DFT results

[r2SCAN] NdZn5 (space group P6/mmm) (remark: metallic, and in good metals electrons carry most of the heat): electronic thermal conductivity from the Wiedemann–Franz law at 300 K = 27 W/mK, ratio of bulk to shear moduli (K/G) = 1.91, speed of sound (longitudinal) = 4.43 km s⁻¹, sound velocity vT (shear mode) = 2.46 km s⁻¹, average sound speed v_avg = 2.74 km s⁻¹, ΘD = 316 K, minimum lattice thermal conductivity = 0.78 W/mK
[r2SCAN] Gd3YV4O16 (space group C222): ΔHf = -3.3 eV per atom
[r²SCAN+rVV10] La6NiOs2Br3 (space group C2/m): imaginary dielectric function ε2 (interband only) at 3 eV = 13, imaginary dielectric function ε2 (interband only) at 5 eV = 5.1
[r2SCAN] FeIr3 (space group Cmmm): plasma frequency = 5.95 eV, root-mean-square Fermi velocity = 4.82 ×10⁵ m/s, figure of merit ρ0λ = 7.83 ×10⁻¹⁶ Ω m², lowest plasma frequency ωp = 5.03 eV, maximum plasma frequency = 7.38 eV, resistivity–mean free path product along the best axis = 5.71 ×10⁻¹⁶ Ω m²
[r²SCAN+U] CoMnTeO6 (space group P42nm): modulus of the manganese nuclear quadrupole coupling e²Qq/h = 6.07 MHz, position of the highest-frequency peak in the manganese NQR spectrum = 1.80 MHz, electric field gradient Vzz at Te = -1.54 ×10²¹ V/m², asymmetry parameter of the electric field gradient at Te = 0.67
[r2SCAN] Pd8AlBi2 (space group C2/m): modulus of the bismuth nuclear quadrupole coupling e²Qq/h = 151 MHz, position of the highest-frequency peak in the bismuth NQR spectrum = 24.8 MHz
[r2SCAN] La12Co5Sb (space group Immm), Mössbauer signal from 121Sb nuclei: Sb Mössbauer isomer shift with respect to InSb = 1.06 mm/s, eQV_zz(Sb) = 2.31 mm/s, electric field gradient Vzz at Sb = -5.26 ×10²¹ V/m², asymmetry parameter of the electric field gradient at Sb = 0.03
[r2SCAN] In3Ta3O6(BO3)2 (space group P-62m): modulus of the tantalum nuclear quadrupole coupling e²Qq/h = 832 MHz, position of the highest-frequency peak in the tantalum NQR spectrum = 178 MHz, electric field gradient Vzz at B = 2.42 ×10²¹ V/m², asymmetry parameter of the electric field gradient at B = 0.00, modulus of the boron nuclear quadrupole coupling e²Qq/h = 2.37 MHz, position of the highest-frequency peak in the boron NQR spectrum = 1.19 MHz